Calculated properties

Within rev-vdW-DF2, NH2 adsorbed on Mo(110) precovered with 2.9 (CH3)3CN per nm² (1.75 nm² cell) is found to have a shortest interfacial N–Mo bond, adsorbate N to surface Mo of 2.17 angstrom and a d(N–H) in the adsorbate of 1.02 angstrom.